First-principles data

- cubic TbN [Fm-3m, cubic]: HSEsol (remark: 4f levels left out) calculated direct gap Eg^dir 1.00 eV
- stibnite Sb2S3 [Pnma, orthorhombic], at the r2SCAN+rVV10 geometry: PBE0 calculated direct gap Eg^dir 2.57 eV [measured: smallest direct gap 1.72 eV (single crystal, direct, optical absorption)]